| compound | symmetry | system | method | remark | result |
|---|---|---|---|---|---|
| ordered PbS0.5Se0.25Te0.25 (10-10) | R-3m | thickness t = 6.2 Å | GGA-PBEsol | - | valence band maximum below the vacuum level 4.6 eV |
| triclinic CuO4W (100) | - | thickness t = 4.6 Å | r2SCAN meta-GGA | not the ground state | surface energy per unit area 2.7 J/m^2 |
| pyrite-type MgTe2 (110) | - | thickness t = 5.0 Å | GGA-PBEsol | - | conduction band minimum below the vacuum level 3.9 eV |
| ordered In0.8Ga0.2P0.8Sb0.2 | Cm | selenium incorporated on the phosphorus sublattice (site 2 of 4), on 1 of 12 sublattice sites | HSE06 hybrid DFT | - | theoretical energy separation between the highest filled and lowest empty states 0.000 eV |
| Ba2GeSe4 | P2_1/m | tin incorporated on the germanium sublattice, on 1 of 4 sublattice sites | r2SCAN meta-GGA | - | a 7.197 Å; b lattice parameter 7.176 Å; lattice parameter c 9.168 Å; mean distance between the dopant and its 4 nearest neighbours 2.511 Å; change in average atomic volume 1.616 % |
| Ga2NSc6 | Fm-3m | - | r2SCAN+rVV10 | - | theoretical band gap 0.0 eV |
| Pb4Sn2Se5Te | P3m1 | Na substituting for Pb (site 1 of 4), 1 in 12 | r2SCAN meta-GGA | - | theoretical largest eigenvalue gap in the neighborhood of the Fermi level 0.428 eV; theoretical energy separation between the highest filled and lowest empty states 0.000 eV |
| CoMo3Ni2Si3 (100) | Imm2 | thickness t = 3.7 Å | GGA-PBEsol | - | surface energy per unit area 1.9 J/m^2 |
| GeMn (10-10) | P6/mmm | thickness t = 7.2 Å | GGA-PBEsol | - | workfunction 4.5 eV |
| CrTa8 | I4/mmm | - | vdW-DF3-opt2 | - | N(E) within ~0.2 eV of EF 1.297 states/eV per atom |
| MgNi2O4 | Cmcm | tin incorporated on the nickel sublattice, on 1 of 12 sublattice sites | r2SCAN+rVV10 | doubtful: it includes the strain energy of another functional's geometry | substitutional energy -1.9 eV |
| IrRuSc2 | - | (110) slab, thickness ~9 Å, Pt replacing the outermost Ir atoms | HSE06 hybrid DFT | - | theoretical band gap 0.0 eV |